Computed values

Compound  Symmetry  Method  Heat capacity per unit mass at constant volume and 298 K [kJ/(kg K)]
ordered MgTe₀.₅S₀.₅  R3m  r²SCAN+rVV10  0.437